DFT results

We ran PBEsol on r²SCAN geometries on substitutional Y on the Ti site (YTi) in pentatitanium trisilicide (No. 193) (lowest of the nonequivalent sites, elemental-reference or zero-vacancy-energy bounds for the rich limits, equilibrium with other compounds disregarded) (remark: not checked against measurements) and found that its solution energy (Ti-rich, Y from bulk Y) is 0.84 eV and its solution energy (Si-rich, Y from bulk Y) is -0.50 eV.
When the V_Hf–Cl complex in hafnium diboride (No. 191) (4 B and 2 Hf around Cl, counting Hf vacancy formation relative to pure Hf, Cl supplied by HCl with loss of H₂) is calculated with r²SCAN (remark: not checked against measurements), the solution energy (without zero-point energy) is 10.40 eV and the solution energy (with zero-point energy) is 10.41 eV.
We ran r²SCAN+rVV10 on r²SCAN geometries on an added Mn atom in a-Al₂O₃ (charge +3, Fermi level at the gap centre, ⟨lowest-energy site⟩ averaged over the simulation cells) (remark: not checked against measurements; a learned potential made the glass; the glass settled further in some cells) and found that its solution energy (against bulk Mn) is 1.23 eV and its solution energy (against a free Mn atom) is -2.23 eV.
We ran optB86b-vdW on r²SCAN geometries on interstitial Mg in TaB2 (P6/mmm) (remark: not checked against measurements; it pushes an atom of B off its site) and found that its solution energy (against bulk Mg) is 9.46 eV.